Simulation summary

Pt_Al in aluminium nitride (charge -2, spin 1/2, about C1 symmetry, nucleus: N with 3 Al at 1.80 to 1.85 Å and 1 Pt at 2.18 Å, 2.18 Å from the atom with the most spin) was studied in DD-PBE0 on HSE06 geometries, where its isotropic ¹⁴N hyperfine coupling a equals 10.5 MHz, its axial ¹⁴N hyperfine coupling b (A∥ = a + 2b) equals 4.90 MHz, its quadrupole coupling eQVzz/h of ¹⁴N equals 1.72 MHz and its net spin on the atom (in its Voronoi cell) equals 0.097 electrons.
N on O's site next to N on O's site in rutile SnO2 (space group P42/mnm) (charge -1, spin 1/2, about Cs symmetry, nucleus: N with 3 Sn at 2.10 to 2.11 Å, part of the defect and with the most spin) was studied in DD-PBE0 on HSE06 geometries, where its isotropic ¹⁴N hyperfine coupling a equals 30.8 MHz, its axial ¹⁴N hyperfine coupling b (A∥ = a + 2b) equals 40.7 MHz, its quadrupole coupling eQVzz/h of ¹⁴N equals 4.09 MHz and its net spin on the atom (in its Voronoi cell) equals 0.916 electrons.